Computed values

F on O's site in amorphous In-Zn oxide (In:Zn = 5:1), at an O site originally bonded to Zn at 2.04 Å, In at 2.27 Å, In at 2.32 Å, In at 2.43 Å, In at 2.53 Å by r²SCAN (remark: a learned potential made the glass; not checked against measurements; one site in one model) → O vacancy filling energy relative to ½F2 (q = +2 empty, q = +1 filled, EF at the CBM, negative if exothermic) -4.19 eV
amorphous In-Ga-Zn-O (In:Ga:Zn = 1:3:6), O atom (bonded to 1 In, 1 Ga and 1 Zn at 1.82 to 2.08 Å), quenched, defect-free, sample ID 2 by r²SCAN (remark: such values missed their lab check; a learned potential made the glass) → ¹⁷O C_Q 5.27 MHz, ηQ 0.42
SiF2 adsorbed on Co/Si-terminated CoSi(100) by rev-vdW-DF2 (remark: this method missed its lab check on binding energies) → harmonic Gibbs free energy of adsorption at 10 Pa and 200 °C -0.89 eV, harmonic Gibbs free energy of adsorption at 10 Pa and 300 °C -0.65 eV, harmonic Gibbs free energy of adsorption at 10 Pa and 400 °C -0.41 eV
reaction SiBrI2⁺(g) → SiBrI⁺(g) + I(g) by ωB97M-V//ωB97X-D3(BJ) (remark: not checked against measurements) → dissociation energy at 0 K 3.00 eV
vacuum-separated Hf0.5Zr0.5O2 (001) slab containing 6 cation planes and constructed from the antipolar orthorhombic structure (space group Pbca), uncapped, strained +1.5% along both in-plane axes, Hf and Zr each occupying every other cation plane, face indexed on a 10.0 × 5.2 × 5.1 Å lattice by one-shot HSE06 on r2SCAN+rVV10 orbitals and geometries (remark: not checked against measurements; the k-mesh can miss a band edge) → E_vac − E_VBM averaged over both surfaces 8.84 eV, EA (average of both surfaces) 3.48 eV, theoretical electronic band gap (counting any surface states) 5.4 eV
gaseous In(SiCl3)Cl2⁻, doublet, anion of: dichloro(trichlorosilyl)indium by ωB97X-D3(BJ) → E_ZPE 0.207 eV, lowest normal-mode frequency (harmonic) 20 cm⁻¹, highest normal-mode frequency (harmonic) 536 cm⁻¹
amorphous AlOF, ligand transfer F* + AlCl(CH3)2 → CH3* + AlFCl(CH3), which hands CH3 to a top Al atom (originally bonded to 4 F and 2 O), surface area of 1.39 nm² per cell by transition-state theory on r2SCAN+rVV10 (remark: this method missed its lab check on barriers; a higher saddle may lie on the way; a lower path may exist; one site of one small amorphous model; other bonds change too; the barrier may be largely the molecule's release from another site; the products lie above the transition state; the starting site has a lower form) → log10 of the unimolecular rate constant in s⁻¹ at 150 °C, adsorbed state to transition state -11.8, log10 of the unimolecular rate constant in s⁻¹ at 250 °C, adsorbed state to transition state -7.3, log10 of the unimolecular rate constant in s⁻¹ at 350 °C, adsorbed state to transition state -4.3
P21/c-phase Hf0.5Zr0.5O2 with 6.25% of cation sites Al, 6.25% of cation sites Ga and 3.12% of O sites vacant to compensate charge, zero stress, one Hf14Zr14Al2Ga2O62 special quasirandom structure (SQS) by GGA-PBEsol (remark: not checked against measurements) → minimum pseudocubic lattice parameter 5.086 angstrom, second-longest pseudocubic lattice parameter 5.140 angstrom, longest pseudocubic lattice parameter 5.276 angstrom
RhAl (Pm-3m), complex of one Rh atom on an Al site and one Al vacancy by PBEsol + transition-state theory with r2SCAN vibrations (remark: the same calculation in r2SCAN missed its lab check on diffusion in compounds) → log10 of the defect diffusion coefficient in cm²/s at 300 °C -20.2
fragmentation of gaseous Y(NH2)2 into Y(NH2) and NH2⁻ upon electron capture by r2SCAN-D4//ωB97X-D3(BJ) (remark: not checked against measurements) → minimum energy thermochemically required for the reaction at 0 K 3.38 eV
bare Cu(111), reaction Ru(tmm)(CO)3 → Ru(tmm)(CO)2* + CO* (Ru(tmm)(CO)3 = tricarbonyl(trimethylenemethane)ruthenium) at a full inhibitor layer of butylamine (bound by BuNH2 → C4H10N* + ½ H2; 6.1 per nm²), 1.48 nm² cell by r2SCAN+rVV10 (remark: not checked against measurements; a surface atom is drawn up, over an unknown barrier; from a constrained structure, not a true saddle) → transition-state level, with the zero of energy at the separated reactants 4.58 eV, energy barrier with respect to the adsorbed state 4.89 eV, inhibitor-induced shift in transition-state energy (inhibited minus uninhibited surface, each at its best site) 5.33 eV
fluorinated monoclinic ZrO2(001), with 7.5 bridging F per nm², etch step *ZrF2 + HF(g) → *ZrF2-F + H (on 1 O) (HF splitting its H-F bond), surface area of 1.07 nm² per cell by rev-vdW-DF2//r2SCAN+rVV10 (remark: not checked against measurements) → reaction energy with the separated reactants as the zero of energy -1.31 eV
NH3-assisted hydrolysis of the Si–C bond in Si(OSiH3)3-CH3 (a low-k organosilicate cluster model) in aqueous solution, 3 added explicit waters, c(etchant) = 1 mol/L, along the associative path by PBE0-D3(BJ)/SMD//B3LYP-D4 (remark: this method missed its lab check) → effective activation Gibbs energy at 25 °C (maximum rise above the lowest preceding minimum, reactants included) 166.7 kJ mol⁻¹, log₁₀(k_TST/s⁻¹) per bond (25 °C, [etchant] = 1 M) -16.4
bare W(110) slab, reaction MoCl5 → MoCl4* + Cl* at a full inhibitor layer of butylamine (bound by BuNH2 → C4H10N* + ½ H2; 6.1 per nm²), A = 1.48 nm² per cell by r2SCAN+rVV10 (remark: not checked against measurements; the top may be a constrained point on the way into the layer) → transition-state level, with the zero of energy at the separated reactants 1.00 eV, inhibitor-induced shift in transition-state energy (inhibited minus uninhibited surface, each at its best site) 7.76 eV
H/Ge(110) surface, H-covered everywhere but the reaction site, reaction Si3H8(g) → SiH(SiH3)2* + H* (dissociative adsorption) at two bonded surface atoms (bare Ge and bare Ge), A = 1.36 nm² per surface cell by transition-state theory on HSE06-D3(BJ)//r2SCAN+rVV10 with a ωB97M-V cluster correction (remark: r2SCAN+rVV10 missed its lab check on barriers) → log10 of the gas-surface reaction rate in s⁻¹ per free site at a reactant gas pressure of 1 Torr and 300 °C -1.9, log10 of the gas-surface reaction rate in s⁻¹ per free site at a reactant gas pressure of 1 Torr and 400 °C -1.5, log10 of the gas-surface reaction rate in s⁻¹ per free site at a reactant gas pressure of 1 Torr and 500 °C -1.3, log10 of the rate coefficient in s⁻¹ for crossing the barrier out of the adsorbed state at 300 °C 4.5, log10 of the rate coefficient in s⁻¹ for crossing the barrier out of the adsorbed state at 400 °C 5.6, log10 of the rate coefficient in s⁻¹ for crossing the barrier out of the adsorbed state at 500 °C 6.4
Ni(CH2CHCH2) on Ni-terminated δ-Ni2Si(100), indexed with b < a < c by r2SCAN+rVV10//rev-vdW-DF2 (remark: the same calculation in rev-vdW-DF2 missed its lab check) → formation energy referenced to solid Ni and gas-phase CH4 and H2 2.15 eV